r2SCAN+rVV10//rev-vdW-DF2 predicts that the reaction MoO2(acac)2* → MoO2(CH3C(O)CHC(CH2)O)(acac)* + H* on Mo(321) precovered with 5.4 CH3 per nm² (1.67 nm² cell, acac: acetylacetonate) (remark: the same calculation in rev-vdW-DF2 missed its lab check on clean surfaces' barriers; a stray imaginary mode, so a lower structure may lie near; the layer rearranges into a higher form than its reference, and a lower one may exist; the search may have missed a lower arrangement of the layer) has an ETS − E(gas-phase reactant) of -4.81 eV.

optB88-vdW//rev-vdW-DF2 gives the dissociation of adsorbed HI into adsorbed H and I on Ru(0001) with 2.0 preadsorbed CH2CHCHCH2 per nm² (surface cell area 1.02 nm²) (remark: the same calculation in rev-vdW-DF2 missed its lab check on clean surfaces' barriers; any barrier to entering the layer is left out) an ETS − E(gas-phase reactant) of -0.51 eV.